First-principles data

At the vdW-DF-C09 level, MgHgO2 [R-3m] (-1.2% uniaxial strain along [0001]) shows a strain energy Es of 2.197 meV/atom and a uniaxial stress (tension positive) of -4.348 GPa.
According to MACE-MPA-0 (machine-learned potential), KBa2BiO5 (potassium barium bismuth oxide) [Immm] (-3% biaxial strain in the (010) plane) has a strain energy Es of 17.03 meV/atom and an avg. in-plane stress (+ = tension) of -4.736 GPa.
According to PET-MAD-S 1.6 (machine-learned potential), monoclinic Cu2SiS3 (+3.6% uniaxial strain along [001], other dimensions held) has a strain energy Es of 9.446 meV/atom and a uniaxial stress (tension positive) of 4.721 GPa.
At the PBEsol+D3(BJ)-ATM level, ordered MgTe0.25Se0.75 [Pm-3m] (+2% biaxial strain in the (111) plane) shows a strain energy Es of 6.599 meV/atom and an avg. in-plane stress (+ = tension) of 2.448 GPa.
At the optB88-vdW level, zinc-blende GaN (+3% biaxial strain in the (110) plane) shows a strain energy Es of 24.14 meV/atom and an avg. in-plane stress (+ = tension) of 10.65 GPa.
According to r2SCAN, Ag3AuTeSe [R3] (-0.8% biaxial strain in the (0001) plane) has a strain energy Es of 0.850 meV/atom and an avg. in-plane stress (+ = tension) of -0.694 GPa.
According to AM05, C4 Hf2 Mo1 Si1 [P3m1] (+1.5% uniaxial strain along [1-100]) (remark: doubtful: the cells may differ in a second way, such as a distortion that only some of them made, so their differences needn't come from the stated change) has a strain energy Es of 1.481 meV/atom.
According to PBEsol, Ag1 As1 Cl6 Cs1 [C2] (-0.5% uniaxial strain along [001]) has a strain energy Es of 0.004 meV/atom and a uniaxial stress (tension positive) of -0.044 GPa.
According to r2SCAN, CdBe2S2Se [Imm2] (+1.6% uniaxial strain along [100], other dimensions held) has a strain energy Es of 1.881 meV/atom and a uniaxial stress (tension positive) of 2.017 GPa.
According to r2SCAN, Mg1 P1 Sb3 Si2 Zn1 [P1] (+0.8% uniaxial strain along [001]) has a strain energy Es of 0.448 meV/atom and a uniaxial stress (tension positive) of 0.681 GPa.
At the r2SCAN level, Ca2SnGeSe4 [P2/m] (-0.75% biaxial strain in the (001) plane) shows a strain energy Es of 0.794 meV/atom and an avg. in-plane stress (+ = tension) of -0.662 GPa.
At the vdW-DF-cx level, C1 N2 Zn1 [R-3m] (-2.4% biaxial strain in the (11-20) plane) shows a strain energy Es of 11.54 meV/atom and an avg. in-plane stress (+ = tension) of -7.351 GPa.
At the EAM (force field) level, Ti4TaCo3 [P4/mmm] (+1.6% uniaxial strain along [110]) (remark: doubtful) shows a strain energy Es of 0.885 meV/atom and a uniaxial stress (tension positive) of 1.210 GPa.
According to GFN1-xTB (tight binding), SnGe2 [P-3m1] (-0.5% biaxial strain in the (0001) plane) has a strain energy Es of 0.429 meV/atom and an avg. in-plane stress (+ = tension) of -0.525 GPa.
At the PET-OMat-S (machine-learned potential) level, MnBeZn2O4 (manganese beryllium zinc oxide) [I-42m] (-2.4% uniaxial strain along [110]) shows a strain energy Es of 2.538 meV/atom and a uniaxial stress (tension positive) of -3.150 GPa.
At the HISS level, the Ir-In compound IrIn6 [P4/mmm] (-3% biaxial strain in the (110) plane) (remark: doubtful) shows a strain energy Es of 14.86 meV/atom.